First-principles data

formula	system	method	remark	migration barrier in the easiest direction minus the bulk's [eV]	migration barrier in the easiest direction minus the bulk's, plus the segregation energy [eV]
diffusion of the interstitial O along the coincidence interface of Pnma NiSi(010) with two sheets of graphene	matched at 4:21 surface cells, rotated by 12.6°, graphene strained by 2.4% and 1%	rev-vdW-DF2	the same calculation in r2SCAN missed its lab check; an idealized interface; some host atoms leave their sites in the lowest form	1.28	-2.00